Simulation summary

## BaSn<sub>2</sub>O<sub>3</sub> (C2/c)
DFT-PBEsol results
atomic volume: 20.3 Å³/atom

## Mn<sub>2</sub>Fe<sub>5</sub>Co (I4mm)
DFT-PBEsol results
atomic volume: 10.8 Å³/atom